At the r²SCAN+rVV10 level, Ta2GaCl6 (C2/m) shows a minimum first-shell distance around Cl of 2.487 Å and a largest Cl–ligand distance in the first coordination shell of 2.548 Å.